Calculated properties

Compound	System	Method	Remark	in-plane surface stress normal to the 4.89 Å lattice vector (positive = tensile) [N/m]	Absolute in-plane shear surface stress parallel to the 4.89 Å cell edge [N/m]
vacuum-separated HfO2 (100) slab containing 6 cation planes and constructed from the antipolar orthorhombic structure (space group Pbca)	10.0 × 5.2 × 5.0 Å cell setting, -3% equibiaxial strain, adsorbate-free	r2SCAN+rVV10	not checked against measurements; it may have no barrier to the lower form; only metastable	6.51	0.77